First-principles data

1. FLaPRh [P4/nmm]: SevenNet-l3i5 (machine-learned potential) cell volume per atom 18 Å³/atom
2. stannite Cu2MnSnSe4 [I-42m]: r²SCAN DOS near EF (about ±0.4 eV) 0.104 states/eV per atom, spin polarisation of the electronic states near the Fermi level 35.48 %, largest local magnetic moment (spin contribution) 4.399 Bohr magnetons
3. BiInTe2 [R-3m]: GGA-PBEsol formation energy per atom -0.2 eV per atom
4. GaAlSTeSe [P1]: MS1 orientationally averaged effective hole mass (harmonic average) 0.548 m_0
5. Cd2ZnS2Te [Cm]: HSE theoretical bandgap energy 1.4 eV
6. perovskite manganese titanate (100) surface, 10.6-Å-thick slab: GGA-PBEsol (remark: not the ground state) E_surf 1.0 J m⁻²
7. Mg2Al2S3Te2 [P-3m1], sheet, 1 layer: SCAN+rVV10 formation energy per atom -1.2 eV per atom
8. Au6In3Sb2 [P21/c], (001) surface, 4.9 Å film: HISS (remark: doubtful: the cells may differ in a second way, such as a distortion that only some of them made, so their differences needn't come from the stated change) DOS near EF (about ±0.2 eV) 0.184 states/eV per atom
9. OScZr3 [Pm-3m], Bi dopant on a Sc site (Bi_Sc), on 1 of 8 sublattice sites: r²SCAN unit-cell parameter a 4.553 Å, avg. dopant–NN distance (12 neighbors) 3.242 Å, relative change in volume per atom 0.228 %
10. GePtRu3Si3, slab cut parallel to the (110) plane, roughly 11 Å in thickness, outermost Si sites occupied by V: EV93 magnetic moment 0.1 μB/atom
11. CuCrGeS4 [C2/m], neutral S-on-Ge antisite, 28-atom cell, from the pure elements: PET-OMat-S (machine-learned potential) E_form 2.2 eV
12. ordered Hg0.5Zn0.5C2N2Se2 [P1], neutral N self-interstitial (N_i), vs. pure elements, 28 atoms/cell: GGA-PBEsol (remark: doubtful: it relaxed to a cell whose proportions differ from the given one's by over 8%) E_form 2.8 eV
13. Al2Ga2Rh3 [R-3m]: HSE theoretical bandgap energy 0.0 eV
14. Co5Sb5Ta4 [I-4]: r²SCAN unit-cell parameter a 9.261 Å, unit-cell parameter c 5.913 Å
15. Sr3Bi2 [P-3m1], (11-20) surface, 11.2 Å film: PET-OMAD-S (machine-learned potential) E_surf 0.5 J m⁻²
16. Al2B6Mg (10-10) surface [P6/mmm], 4.5-Å-thick slab: HSE (remark: doubtful: it includes the strain energy of another functional's geometry) E_surf 3.0 J m⁻²